r²SCAN+rVV10//rev-vdW-DF2 predicts that on Ir(100), the step Ir(cyclo-CCHCHCHCH)(CO)2(a) → Ir(CO)2(a) + cyclo-CCHCHCHCH(a) (remark: this method puts whole depositions too far uphill; an adsorbate's ring lies on the surface, and has nearly left its metal) has a Δ_rE for separately adsorbed species of 0.55 eV.
r²SCAN+rVV10 predicts that the reaction AsH2C(CH3)3(g) → AsHC(CH3)3* + H* (dissociative adsorption) at two top atoms that face each other across a trough (bare Si and bare Si) on otherwise H-covered Si(110) (1.25 nm² cell) (remark: not checked against measurements) has an energy of reaction, from isolated reactants to product of -2.64 eV.